Calculated properties

r2SCAN+rVV10 gives a slab model of the tetragonal ZrO2 (101) surface (P42/nmc, free-standing, 6 cation layers) (indexed on a 3.6 × 3.6 × 5.2 Å cell, with 2 H2O taken up on each face, doped with 1 Al for Zr and 1 interstitial H per 45 Å² cell, dopants in the second cation layer) (remark: not checked against measurements) a mean effective coordination number (ECoN) of Al of 4.7, an average Al–ligand distance in the first coordination shell of 1.865 Å, an average Bader effective charge of Al of 2.51 e, a closest Al···H contact distance of 2.26 Å and an average bond vector change in regions remote from the dopants of 0.02 Å.